* cubic Os₂HfSc (Fm3̄m, cubic): r2SCAN ρ_calc 15.02 g/cm3, decomposition energy (negative if stable) 11 meV/atom, cohesive energy 7.27 eV/atom, DOS at E_F 0.58 per eV per atom
* tetragonal TiZr₄SiSb₂ (I4/mcm, tetragonal): PBEsol ρ_calc 7.24 g/cm3, decomposition energy (negative if stable) -28 meV/atom, DOS at E_F 0.78 per eV per atom
* tetragonal Zn₁₂Ca (I4/mmm, tetragonal), no spin: r2SCAN ρ_calc 6.86 g/cm3, cohesive energy 1.66 eV/atom, DOS at E_F 0.234 per eV per atom
* cubic Fe₃₁Ba (Fm3̄m, cubic): r2SCAN ρ_calc 7.92 g/cm3, decomposition energy (negative if stable) 157 meV/atom, cohesive energy 4.43 eV/atom, DOS at E_F 0.65 per eV per atom
* SnGeO4 (I41md): r2SCAN ρ_calc 6.58 g/cm3, decomposition energy (negative if stable) 48 meV/atom, cohesive energy 4.84 eV/atom
* DyCuIn5 (P4/mmm): LDA ρ_calc 8.81 g/cm3, decomposition energy (negative if stable) 36 meV/atom, DOS at E_F 0.39 per eV per atom
* tetragonal Nb₅Ba₂O₉ (P4/mmm, tetragonal): r2SCAN ρ_calc 6.85 g/cm3, decomposition energy (negative if stable) -11 meV/atom, cohesive energy 6.66 eV/atom, DOS at E_F 0.14 per eV per atom
* cubic Ni₃LiO₄ (Pm3̄m, cubic): r2SCAN+U ρ_calc 5.95 g/cm3, decomposition energy (negative if stable) 64 meV/atom, DOS at E_F 0.22 per eV per atom
* monoclinic Mo₂₀W₄₄O (Cm, monoclinic), no spin: r2SCAN ρ_calc 16.30 g/cm3, cohesive energy 7.17 eV/atom, DOS at E_F 0.415 per eV per atom
* CsCl-type ZnLa: r2SCAN+rVV10 ρ_calc 6.53 g/cm3, decomposition energy (negative if stable) -5 meV/atom, cohesive energy 3.27 eV/atom, DOS at E_F 0.96 per eV per atom
* cubic Ga₃Ni₄Ti (Im3̄m, cubic): r2SCAN ρ_calc 8.33 g/cm3, decomposition energy (negative if stable) 87 meV/atom, cohesive energy 4.37 eV/atom, DOS at E_F 0.60 per eV per atom
* triclinic Zr₇BiSrO₁₆ (P1, triclinic): r2SCAN ρ_calc 6.12 g/cm3, decomposition energy (negative if stable) 78 meV/atom, cohesive energy 7.00 eV/atom
* orthorhombic NaGe₂N₃ (Cmc2₁, orthorhombic): r2SCAN ρ_calc 4.78 g/cm3, decomposition energy (negative if stable) -124 meV/atom, cohesive energy 4.21 eV/atom
* monoclinic BaP₃ (C2/m, monoclinic): r2SCAN ρ_calc 3.82 g/cm3, decomposition energy (negative if stable) -33 meV/atom, cohesive energy 3.89 eV/atom
* AuSi29N40 (Pm): r2SCAN ρ_calc 3.52 g/cm3, cohesive energy 5.85 eV/atom
* ZrNi2 (Fd-3m): r2SCAN ρ_calc 8.39 g/cm3, decomposition energy (negative if stable) 56 meV/atom, cohesive energy 5.39 eV/atom, DOS at E_F 0.97 per eV per atom
* tetragonal Nb₇Ta (I4/mmm, tetragonal): r2SCAN ρ_calc 9.56 g/cm3, decomposition energy (negative if stable) 1 meV/atom, cohesive energy 6.59 eV/atom, DOS at E_F 1.40 per eV per atom
* tetragonal Ti₄Sr₃RaO₁₂ (I4mm, tetragonal): r2SCAN+rVV10 ρ_calc 5.92 g/cm3, decomposition energy (negative if stable) 14 meV/atom, cohesive energy 6.54 eV/atom
* tetragonal Cu₄Ge (I4/m, tetragonal): r2SCAN ρ_calc 8.95 g/cm3, decomposition energy (negative if stable) 16 meV/atom, cohesive energy 3.87 eV/atom, DOS at E_F 0.26 per eV per atom
* triclinic Ti₇MoO₄₀S₈ (P1, triclinic): r2SCAN ρ_calc 2.97 g/cm3, decomposition energy (negative if stable) 8 meV/atom, cohesive energy 5.28 eV/atom
* CrSe2 (P-3m1), no spin: r2SCAN+rVV10 ρ_calc 6.11 g/cm3, cohesive energy 3.35 eV/atom, DOS at E_F 0.56 per eV per atom
* tetragonal InMg₄ (I4/m, tetragonal): r2SCAN ρ_calc 3.14 g/cm3, decomposition energy (negative if stable) 18 meV/atom, cohesive energy 1.92 eV/atom, DOS at E_F 0.38 per eV per atom
* tetragonal AlGaSb₂ (P4̄m2, tetragonal): r2SCAN ρ_calc 4.84 g/cm3, cohesive energy 3.13 eV/atom
* orthorhombic SnYGe (Cmcm, orthorhombic): r2SCAN ρ_calc 6.49 g/cm3, decomposition energy (negative if stable) -8 meV/atom, cohesive energy 4.42 eV/atom, DOS at E_F 0.40 per eV per atom
* cubic AuLa₃O (Pm3̄m, cubic): r2SCAN+rVV10 ρ_calc 8.50 g/cm3, decomposition energy (negative if stable) 113 meV/atom, cohesive energy 5.38 eV/atom, DOS at E_F 0.73 per eV per atom
* monoclinic ZrY₅N₆ (C2/m, monoclinic): r2SCAN ρ_calc 6.08 g/cm3, decomposition energy (negative if stable) -11 meV/atom, cohesive energy 6.56 eV/atom, DOS at E_F 0.13 per eV per atom
* orthorhombic Al₆Pd (Cmcm, orthorhombic): r2SCAN ρ_calc 3.96 g/cm3, decomposition energy (negative if stable) 105 meV/atom, cohesive energy 3.85 eV/atom, DOS at E_F 0.38 per eV per atom
* K3As2Te4 (C2/c): r2SCAN ρ_calc 3.54 g/cm3, decomposition energy (negative if stable) 55 meV/atom, cohesive energy 2.59 eV/atom, DOS at E_F 0.35 per eV per atom
* RuIrO4 (Cmmm): r2SCAN ρ_calc 9.39 g/cm3, decomposition energy (negative if stable) -4 meV/atom, cohesive energy 5.21 eV/atom, DOS at E_F 0.35 per eV per atom
* tetragonal Zr₃GeO₈ (I4̄2m, tetragonal): PBEsol ρ_calc 6.04 g/cm3, decomposition energy (negative if stable) 2 meV/atom
* tetragonal Sn₂Co (I4/mcm, tetragonal): r2SCAN ρ_calc 9.04 g/cm3, cohesive energy 3.64 eV/atom, DOS at E_F 0.295 per eV per atom
* wakefieldite (VYO₄): r2SCAN+rVV10 ρ_calc 4.28 g/cm3, decomposition energy (negative if stable) -192 meV/atom, cohesive energy 6.78 eV/atom; vs observed: density = 4.23 g/cm³ (zircon, single crystal)